r2SCAN predicts that a neutral O vacancy (site 2 of 2) in Sr3Ag2Fe2O5S2 (I4/mmm) (28-atom cell) (remark: not the ground state) has a density of states within about 0.4 eV of the Fermi energy of 0.162 states/eV per atom, a spin polarisation in the vicinity of the Fermi level of -73.70 %, a net magnetic moment of the simulation cell (spin only) of 17.5 μ_B and a max. atomic spin moment m_s of 3.733 μ_B.
PBEsol+SOC predicts that NdP5 (P21/m) (remark: doubtful: the result may owe much to the strain of another method's geometry) has a density of states within about 0.4 eV of the Fermi energy of 0.930 states/eV per atom.
HSE06 gives Cu at the Ni position (Cu_Ni) (site 1 of 3) in CoNi7 (P-6m2) (1 out of 21) a density of states within about 0.4 eV of the Fermi energy of 0.311 states/eV per atom, a spin polarisation in the vicinity of the Fermi level of -38.92 %, a net magnetic moment of the simulation cell (spin only) of 21.57 μ_B and a max. atomic spin moment m_s of 2.248 μ_B.
r2SCAN predicts that Li at the Si position (Li_Si) in Nb3Si2 (P4/mbm) (dopant: Li, 4.17%) has a density of states within about 0.4 eV of the Fermi energy of 0.483 states/eV per atom.
r2SCAN gives a neutral Zn vacancy in MgPd2Zn (I4/mmm) (32-atom cell) a density of states within about 0.4 eV of the Fermi energy of 0.241 states/eV per atom.
AM05 gives SrNbO3 (I4/mcm) a density of states within about 0.4 eV of the Fermi energy of 0.276 states/eV per atom.
r²SCAN-L predicts that La2RhSi3 (P6/mmm) has a density of states within about 0.4 eV of the Fermi energy of 0.462 states/eV per atom.
rVV10 gives WTlOBr4 (P-1) a density of states within about 0.4 eV of the Fermi energy of 0.591 states/eV per atom.
PBEsol predicts that F substituting for O (site 1 of 3) in LiBa5Nb4O15 (R-3m) (1 in 15) has a density of states within about 0.4 eV of the Fermi energy of 0.194 states/eV per atom.
optB88-vdW predicts that a neutral Ca vacancy defect (Vac_Ca) (11-fold site) in Ca6NiAs2 (P-62m) (supercell of 27 atoms) has a density of states within about 0.4 eV of the Fermi energy of 0.550 states/eV per atom, a spin polarisation in the vicinity of the Fermi level of -1.51 %, a net magnetic moment of the simulation cell (spin only) of 1.869 μ_B and a max. atomic spin moment m_s of 0.078 μ_B.
PBEsol predicts that a neutral vanadium-on-Mo antisite defect in V3Mo2 (R-3m) (supercell of 35 atoms) has a density of states within about 0.4 eV of the Fermi energy of 1.017 states/eV per atom.
r2SCAN predicts that Ag substituting for Pt in Pt2PdSi4 (R-3m) (1 in 8) has a density of states within about 0.4 eV of the Fermi energy of 0.299 states/eV per atom.
WC gives a neutral N vacancy defect (Vac_N) in LaZnAsN (P63mc) (supercell of 32 atoms) a density of states within about 0.4 eV of the Fermi energy of 0.612 states/eV per atom.
HISS predicts that ScRh6Ga5 (Cmmm) has a density of states within about 0.4 eV of the Fermi energy of 0.227 states/eV per atom.
HSE06 predicts that a neutral Al vacancy defect (Vac_Al) (site 1 of 5) in Ag3Al5 (P4mm) (supercell of 32 atoms) has a density of states within about 0.4 eV of the Fermi energy of 0.249 states/eV per atom.
rVV10 predicts that Te at the S position (Te_S) (site 2 of 4) in Zr2TiSnS8 (P2/m) (1 out of 16) has a density of states within about 0.4 eV of the Fermi energy of 0.190 states/eV per atom.
r²SCAN+SOC gives a neutral B vacancy in CaPt3PdB (P6/mmm) (36-atom cell) a density of states within about 0.4 eV of the Fermi energy of 0.458 states/eV per atom.
rev-vdW-DF2 predicts that Pb substituting for Ga (3-fold site) in Ba5Ga5Sn (P-6m2) (1 in 20) has a density of states within about 0.4 eV of the Fermi energy of 0.415 states/eV per atom.
vdW-DF-cx predicts that NiAl2 (Fm-3m) has a density of states within about 0.4 eV of the Fermi energy of 0.447 states/eV per atom.
LDA predicts that Zn at the Co position (Zn_Co) in CsCo2Se2 (I4/mmm) (dopant: Zn, 10%) has a density of states within about 0.4 eV of the Fermi energy of 0.900 states/eV per atom, a spin polarisation in the vicinity of the Fermi level of 4.15 %, a net magnetic moment of the simulation cell (spin only) of 7.05 μ_B and a max. atomic spin moment m_s of 0.736 μ_B.
rev-vdW-DF2 gives Ba2Ag3ZnAl4 (P-4m2) a density of states within about 0.4 eV of the Fermi energy of 0.617 states/eV per atom.
HSE06+D3(BJ) gives ScIBr (P21/m) a density of states within about 0.4 eV of the Fermi energy of 0.495 states/eV per atom.
PBEsol gives Sn substituting for Ge in BaAl2Ge2 (I4/mmm) (1 in 10) a density of states within about 0.4 eV of the Fermi energy of 0.253 states/eV per atom.
PBEsol predicts that Zr2Ta3C5 (I4/mmm) has a density of states within about 0.4 eV of the Fermi energy of 0.283 states/eV per atom.